* S-doped TiSi(101)/Si(001) interface (S on Si site), 1.69·10¹⁴ at./cm²: HSE06 (remark: a nearly equal site gives another shift; a lone dopant may differ; an idealized interface; the same calculation in r2SCAN failed its lab check) energy relative to the main interface site (in place of Si, in the interior of Si) 1.95 eV, energy relative to the main interface site (in place of Si, in the third atomic layer of Si) 0.99 eV, energy relative to the main interface site (in place of Si, in the first atomic layer of TiSi) -0.02 eV, energy relative to the main interface site (in place of Si, in the second atomic layer of TiSi) 0.00 eV, energy relative to the main interface site (in place of Si, in the interior of TiSi) 0.38 eV
* platinum contact on GaN, Pt(311)/GaN(10-10), with silicon on the gallium site at the interface, 2.02·10¹⁴ at./cm²: HSE06 (remark: a lone dopant may differ; an idealized interface; the same calculation in r2SCAN failed its lab check on Si and Ge) energy relative to the main interface site (in place of Ga, in the interior of GaN) 2.00 eV, energy relative to the main interface site (in place of Ga, in the third atomic layer of GaN) 0.43 eV, energy relative to the main interface site (in place of Ga, in the second atomic layer of GaN) 0.00 eV
* bismuth substituted for arsenic or phosphorus at the interface between In₀.₅Ga₀.₅P and the GaAs(001) substrate, 1.56·10¹⁴ at./cm²: r2SCAN energy relative to the main interface site (in place of As, in the interior of GaAs) 0.00 eV, energy relative to the main interface site (in place of As, in the seventh atomic layer of GaAs) 0.00 eV, energy relative to the main interface site (in place of As, in the third atomic layer of GaAs) 0.00 eV, energy relative to the main interface site (in place of As, in the first atomic layer of GaAs) 0.06 eV, energy relative to the main interface site (in place of P, in the second atomic layer of In0.5Ga0.5P) 0.11 eV, energy relative to the main interface site (in place of P, in the interior of In0.5Ga0.5P) 0.14 eV
* indium substituted for aluminum or gallium at the interface between AlN and the GaN(0001) substrate, 2.85·10¹⁴ at./cm²: HSE06 energy relative to the main interface site (in place of Ga, in the interior of GaN) 0.14 eV, energy relative to the main interface site (in place of Ga, in the third atomic layer of GaN) 0.14 eV, energy relative to the main interface site (in place of Al, in the second atomic layer of AlN) 0.00 eV, energy relative to the main interface site (in place of Al, in the interior of AlN) 0.01 eV
* Ti_Ni at the B-type NiSi₂(111)/Si(111) interface, 1.95·10¹⁴ at./cm²: HSE06 (remark: another sort of site lies lower; an idealized interface; the same calculation in r2SCAN failed its lab check) energy relative to the main interface site (in place of Ni, in the second atomic layer of NiSi2) 0.00 eV, energy relative to the main interface site (in place of Si, in the third atomic layer of NiSi2) -1.35 eV, energy relative to the main interface site (in place of Ni, in the interior of NiSi2) -0.14 eV
* substitutional Ti on the Ni site at the NiGe(001)/Ge(001) interface, 1.03·10¹⁴ at./cm²: r2SCAN (remark: the contact is strongly strained; an idealized interface; this method failed its lab check) energy relative to the main interface site (in place of Ge, in the interior of Ge) 2.72 eV, energy relative to the main interface site (in place of Ni, in the fourth atomic layer of NiGe) 0.21 eV, energy relative to the main interface site (in place of Ni, in the fifth atomic layer of NiGe) 0.00 eV, energy relative to the main interface site (in place of Ni, in the interior of NiGe) 1.18 eV
* silicon substituted for aluminum or gallium at the interface between AlAs and the GaAs(001) substrate, 1.56·10¹⁴ at./cm²: r2SCAN energy relative to the main interface site (in place of Ga, in the interior of GaAs) -0.02 eV, energy relative to the main interface site (in place of Ga, in the eighth atomic layer of GaAs) -0.02 eV, energy relative to the main interface site (in place of Ga, in the fourth atomic layer of GaAs) 0.01 eV, energy relative to the main interface site (in place of Ga, in the second atomic layer of GaAs) 0.00 eV, energy relative to the main interface site (in place of Al, in the first atomic layer of AlAs) 0.02 eV, energy relative to the main interface site (in place of Al, in the interior of AlAs) 0.03 eV
* C-doped NiGe(010)/Ge(001) interface (C on Ge site), 1.55·10¹⁴ at./cm²: HSE06 (remark: an idealized interface; the same calculation in r2SCAN failed its lab check) energy relative to the main interface site (in place of Ge, in the interior of Ge) 0.79 eV, energy relative to the main interface site (in place of Ge, in the third atomic layer of Ge) 0.65 eV, energy relative to the main interface site (as an interstitial, in the interface) -0.18 eV, energy relative to the main interface site (in place of Ge, in the first atomic layer of NiGe) 0.00 eV, energy relative to the main interface site (in place of Ge, in the interior of NiGe) 1.42 eV